- BiZnCa2As (P21/m): r²SCAN+rVV10 m*_h,b 0.053 m_e, hole band mass in a direction inclined at 7° to [100] 0.58 m_e, effective hole mass along a direction tilted 7° from the normal to the a–b plane 0.69 m_e
- Dy2NdK3O6 (C2/m): r2SCAN hole band mass in a direction inclined at 2° to [100] 2.0 m_e, m*_h,b 2.1 m_e, effective hole mass along a direction tilted 2° from the normal to the a–b plane 8.0 m_e
- SrCs2H4 (I4/mmm): r²SCAN+rVV10 ab-plane hole mass 1.2 m_e, c-axis hole effective mass 4.0 m_e
- SnTe2 (I-42d): r²SCAN+rVV10 ab-plane hole mass 0.60 m_e, c-axis hole effective mass 0.44 m_e